First-principles data

Compound  Symmetry  Case  Theory  Result
Ag2As2S7  C2/m, #12  -  DFT (r2SCAN)  density of states within about 0.4 eV of the Fermi level 0.562 states/eV per atom
Zr4ZnCdO  P-1  -  DFT (PBEsol)  density of states within about 0.4 eV of the Fermi level 0.802 states/eV per atom
Fe2CoMn3  P2/m  -  optB86b-vdW  density of states within about 0.4 eV of the Fermi level 1.310 states/eV per atom; largest spin moment on one atom 1.166 μB
FePt5  P4/mmm, #123  spins parallel  TM  density of states within about 0.4 eV of the Fermi level 1.162 states/eV per atom; spin polarisation near the Fermi level -1.92 %; largest spin moment on one atom 2.993 μB